Q: What does DFT-PBEsol give for PdSbSr [P63/mmc]?
A: The density of states within about 0.2 eV of the Fermi energy is 0.830 states/eV per atom, the Hill shear modulus is 25.30 GPa, the VRH-averaged elastic modulus E is 66.67 GPa, the C11 is 127.5 GPa, the C12 is 81.87 GPa and the C13 is 31.63 GPa.

Q: What does PET-OMAD-S+D3(BJ) (machine-learned potential) give for CsH3Mg [R-3m]?
A: The E_f is -0.34 eV/atom.